Simulation summary

Ir2Mo3N3Ta in P63mc
functional: DFT-r2SCAN
bulk modulus: 339 GPa